First-principles data

When Au diffusion along the Cu(111)/Ti-terminated TiN(111) coincidence interface (4:3 lattice match, 30° rotation, strains of -2.4% and -2.4% in TiN) is calculated with DFT-r2SCAN (remark: this method missed its lab check; an idealized interface), the energy of the substitutional Au above the most stable state of Au there is 0.00 eV, the energy of the pair of substitutional Au and a vacancy on Cu sites above the most stable state of Au there is 0.70 eV and the energy of the Au interstitial or interstitialcy above the most stable state of Au there is 1.03 eV.